formula, system, method, Si-O-Si angle [deg]
zinc blende Si0.5Ge0.5, "P-O pair (P_Ge–O_i), an ordered alloy, charge -1, C2v symmetry, atom: the defect's O, with 2 Si as neighbours", DFT (r2SCAN), 128